Calculated properties

Crystal	Symmetry	Case	Method	Remark	Result
LiScAuIn	F-43m	-	PET-MAD-S 1.6 (machine-learned potential)	-	lowest optical phonon at the zone centre (negative if imaginary) 122.2 cm⁻¹
LiSrBi	P4/nmm	-	r²SCAN	-	volume 29 Å³ per atom
NbSi3CGe3	R3m	-	PBEsol	-	volume 19 Å³ per atom
NaKAuAs	Ama2	-	r²SCAN+SOC	-	energy of formation -0.6 eV per atom
KNaTl2Si2	P4mm	-	PBEsol	without LO-TO splitting	top optical phonon 232 cm⁻¹
Tl2LiYI6	Fm-3m	-	N12	-	lowest optical phonon at the zone centre (negative if imaginary) -34.28 cm⁻¹; mean electronic relative permittivity 4.814; long-wavelength refractive index (mean over directions) 2.194; birefringence (extraordinary less ordinary index) 0.000
GaO	Immm	-	HSE06	-	theoretical smallest direct gap 3.149 eV
BaRhCu2	R-3m	-	HSE06	-	theoretical band gap 0.0 eV
LaYTa2O8	C2	-	SG4	-	hole mass (harmonic mean over directions) 2.135 m_e
SrMg3SnN4	Cm	+2.25% biaxial strain in the (001) plane	SevenNet-0 (machine-learned potential)	-	energy relative to the unstrained cell 6.362 meV/atom; mean in-plane stress, positive in tension 2.823 GPa
HfNi2Si3	P-4m2	-	r²SCAN	-	volume 15 Å³ per atom
Hf2Al	P-62m	on the lattice of Ti2Al	HSE06	-	lowest optical phonon at the zone centre (negative if imaginary) 128.5 cm⁻¹
Co4AgRuAl4	P2/m	-	LDA	-	density of states within about 0.4 eV of the Fermi level 0.951 states/eV per atom; spin polarisation near the Fermi level -37.05 %; largest spin moment on one atom 1.176 μB
ScIn2	P6/mmm	-	optB88-vdW	-	density of states within about 0.2 eV of the Fermi level 0.504 states/eV per atom; mean Fermi velocity 4.767 10⁵ m/s
AgZr2Au3	P4/mmm	-	r²SCAN	-	energy of formation -0.4 eV per atom
Y2Sc3In2N7	R3m	-	PBEsol	-	mean electron mass 0.43 electron masses
Mg5S3SeTe	Imm2	+2.25% shear strain between [100] and [010]	PBEsol	-	lowest optical phonon at the zone centre (negative if imaginary) 44.39 cm⁻¹; mean electronic relative permittivity 4.657; long-wavelength refractive index (mean over directions) 2.158
In2Ga5P3Bi4	R3m	-	PET-OMat-S (machine-learned potential)	-	shear modulus (Hill average) 22.82 GPa; Young's modulus (Hill average) 58.11 GPa; elastic constant C11 75.44 GPa; elastic constant C12 27.59 GPa; elastic constant C13 23.55 GPa; elastic constant C33 83.93 GPa
Ge2Sn4SiC	Amm2	-	MS0	-	density of states within about 0.2 eV of the Fermi level 0.160 states/eV per atom
monoclinic ZrMo2O8	C2/c	-	PBEsol	-	static permittivity 14
Hf6MoWCo4	I4/mmm	on the lattice of Al6MoWCo4	PET-OMat-S (machine-learned potential)	-	lowest optical phonon at the zone centre (negative if imaginary) 75.09 cm⁻¹
La6Pb3O2	I4/mmm	-	PBEsol	-	energy of formation -1.5 eV per atom
CuZn2GaTe4	I-42m	-	r²SCAN	-	theoretical smallest direct gap 1.131 eV
1T-TaTe2	P-3m1	-	rev-vdW-DF2	-	density of states within about 0.2 eV of the Fermi level 0.643 states/eV per atom; mean Fermi velocity 4.610 10⁵ m/s